| Compound | Symmetry | Functional | Remark | Result | experiment |
|---|---|---|---|---|---|
| V2Rh3Ir3 | No. 187 | DFT (r2SCAN) | - | unscreened Drude plasma energy 4.90 eV; smallest principal Drude plasma energy ħω_p 4.54 eV; lowest plasmon excitation energy 9.19 eV; solar energy absorption of an opaque layer 33 %; visible light transmittance of a 10 nm film 6 %; hyperbolic bandwidth 0.00 eV | - |
| Ni4TiGeO8 | F-43m | r2SCAN+U | - | hydrostatic pressure coefficient of the energy gap 20.7 meV/GPa; calculated change in band gap per unit volumetric strain -4.17 eV; calculated slope of the minimum direct gap vs. ln(V/V0) -4.17 eV; logarithmic volume derivative of the magnetic moment 0.06; bulk modulus of elasticity 201 GPa | - |
| C14H12InN5O8 | No. 41 | r2SCAN+rVV10 shifted to the HSE06 gap | - | long-wavelength refractive index 1.69; ion-clamped dielectric constant 2.85; n at 589 nm 1.72; birefringence Δn at long wavelengths 0.036; Δn at 589 nm 0.037; Abbe number 30 | - |
| Y2Ga | No. 140 | DFT (r2SCAN) | - | absorption cross section per particle volume (C_abs/V) for a small sphere immersed in water, 400 to 700 nm 23 μm²/μm³; absorption cross section per particle volume (C_abs/V) for a small sphere immersed in water, 700 to 1350 nm 8.9 μm²/μm³ | - |
| AgNO3 | No. 167 | DFT (r2SCAN) | - | formation energy from the elements -0.3 eV atom⁻¹ | AgNO3 (Pbca): formation enthalpy -124.4 kJ/mol, or -0.2579 eV/atom (298 K) |
| Li6Ac2O5(O2) | P-1 | DFT (r2SCAN) | - | electron effective mass for density of states calculations 2.8 m0; NC (300 K) 1.2e+20 cm⁻³; energy separation to the next conduction band 1.41 eV; hole effective mass 1.9 m0; effective hole mass for density of states calculations 5.1 m0; valence band effective density of states Nv at 300 K 2.9e+20 cm⁻³ | - |
| Ca2Rh3Pt | No. 166 | DFT (r2SCAN) | - | calculated Eg 0.0 eV | - |
| Cs2SrAs2O6 | No. 166 | r2SCAN shifted to the HSE06 gap | - | real part of the refractive index at 589 nm with the electric field perpendicular to c 1.77; refractive index n in the crystallographic c direction at λ = 589 nm 1.80 | - |
| K3WN3 | Cmcm | DFT (r2SCAN) | - | W–N nearest-neighbor distance 1.82 Å; K–N nearest-neighbor distance 2.75 Å | - |
| U2W3Si4 | No. 14 | DFT (r2SCAN) | - | elastic stiffness constant C11 277 GPa; elastic stiffness constant C12 144 GPa; elastic stiffness constant C13 105 GPa; elastic stiffness constant C22 302 GPa; elastic stiffness constant C23 99.1 GPa; elastic stiffness constant C33 321 GPa | - |
| C10H12CuN2O8S2 | No. 14 | r2SCAN+rVV10 | - | magnetic moment 0.0 μB per atom | - |
| NaLi3MnH6 | No. 166 | DFT (r2SCAN) | - | average partial charge on sodium by Bader partitioning 0.86 e; average partial charge on lithium by Bader partitioning 0.87 e; average partial charge on manganese by Bader partitioning 0.49 e; average partial charge on hydrogen by Bader partitioning -0.66 e | - |
| La2Pt6ZnP | No. 59 | DFT (r2SCAN) | - | partial DOS of La 5d states at EF per eV and La atom 0.52; partial DOS of La 4f states at EF per eV and La atom 0.057; partial DOS of Pt 5d states at EF per eV and Pt atom 0.36; partial DOS of Zn 3d states at EF per eV and Zn atom 0.023; partial DOS of P 3p states at EF per eV and P atom 0.50 | - |
| Mg2ZrIr2 | Cmmm | DFT (r2SCAN) | elastically unstable | elastic stiffness constant C44 -79.5 GPa; elastic stiffness constant C55 62.5 GPa; elastic stiffness constant C66 52.5 GPa | - |
| K3Li3MgBr8 | R-3m | hybrid DFT (HSE06) | - | calculated Eg 5.5 eV | - |
| BaAg3Zn2 | Cmcm | DFT (r2SCAN) | - | partial DOS of Ba 5d states at EF per eV and Ba atom 0.86; partial DOS of Ag 4d states at EF per eV and Ag atom 0.037; partial DOS of Zn 3d states at EF per eV and Zn atom 0.007 | - |
| C7H4CuNS2 | No. 82 | r2SCAN+rVV10 | - | electron effective mass in the ab plane 8.7 m0; electron m* (∥ c) 4.9 m0 | - |
| Y6CTe2 | No. 14 | r2SCAN+rVV10 | - | total spin magnetic moment with spin-orbit coupling 1.40 μB per formula unit | - |
| MnAl5 | Pmma | DFT (r2SCAN) | - | shear modulus G 49.6 GPa; elastic modulus 125 GPa; Poisson's ratio ν 0.26; calculated density 3.43 g/cm3; bulk modulus of elasticity 84.4 GPa; universal elastic anisotropy (AU) 0.49 | - |
| LaNdZr2O7 | No. 74 | DFT (r2SCAN) | - | number of 5d electrons per lanthanum atom in filled states 1.1; band center ε_5d − E_VBM of occupied La states -2.33 eV; number of 4f electrons per lanthanum atom in filled states 0.2; band center ε_4f − E_VBM of occupied La states -1.26 eV; number of 5d electrons per neodymium atom in filled states 1.1; band center ε_5d − E_VBM of occupied Nd states -2.32 eV | - |
| Sr2Pd3ZnSn4 | No. 115 | DFT (r2SCAN) | - | calculated Eg 0.0 eV | - |
| K6Te2Se | No. 71 | hybrid DFT (HSE06) | - | calculated direct band gap 2.93 eV; calculated Eg (with SOC) 2.73 eV; calculated smallest direct gap including spin–orbit coupling (SOC) 2.78 eV | - |
| VFePdPt | I-4m2 | DFT (r2SCAN) | - | absorption cross section per particle volume (C_abs/V) for a small sphere immersed in water, 400 to 700 nm 10 μm²/μm³; absorption cross section per particle volume (C_abs/V) for a small sphere immersed in water, 700 to 1350 nm 3.2 μm²/μm³ | - |
| MnGa2Br6Cl2 | No. 12 | r2SCAN+U+rVV10 | - | V/N 30 A^3/atom | - |
| ScTe3 | No. 11 | r2SCAN+rVV10 | - | L* (CIELAB colour) 67; CIELAB a* (+ red, − green) 7; color parameter b* 0.00; chroma in the CIE L*a*b* colour space 7 | - |
| Cu5Au4 | I4/mmm | DFT (r2SCAN) | - | ε″ (interband, 3 eV) 7.6; ε″ (interband, 5 eV) 4.8 | - |
| AgMg2GaSe4 | No. 121 | r2SCAN+rVV10 | - | Pugh's ratio B/G 3.23; longitudinal elastic wave velocity (vl) 4.18 km/s; transverse sound velocity 1.95 km/s; mean sound speed 2.20 km/s; Debye temperature (ΘD) 223 K; minimum lattice thermal conductivity 0.52 W m-1 K-1 | - |
| ScAg8Zn4 | No. 139 | DFT (r2SCAN) | - | V/N 17 A^3/atom | - |
| Nd2Zn6Ge3 | No. 189 | DFT (r2SCAN) | - | absorption cross section per particle volume (C_abs/V) for a small sphere immersed in water, 400 to 700 nm 8.3 μm²/μm³; absorption cross section per particle volume (C_abs/V) for a small sphere immersed in water, 700 to 1350 nm 2.1 μm²/μm³ | - |
| Fr3ZnF6 | Fm-3m | DFT (r2SCAN) | - | number of 3d electrons per zinc atom in filled states 9.7; occupied Zn 3d band center relative to the Fermi level -4.46 eV; number of 2p electrons per fluorine atom in filled states 5.7; occupied F 2p band center relative to the Fermi level -1.91 eV | - |
| YSc2PtGa3Ge2 | No. 38 | DFT (r2SCAN) | - | zz component of the Y electric-field-gradient tensor in its principal axis system -1.14 ×10²¹ V/m²; Y quadrupolar asymmetry parameter ηQ 1; zz component of the Sc electric-field-gradient tensor in its principal axis system -0.68 ×10²¹ V/m²; Sc quadrupolar asymmetry parameter ηQ 0.16; unsigned quadrupole coupling constant (QCC) of Sc 3.59 MHz; highest Sc NQR frequency 0.768 MHz | - |
| CeIrGeH | No. 187 | hybrid DFT (HSE06) | - | calculated Eg 0.0 eV | - |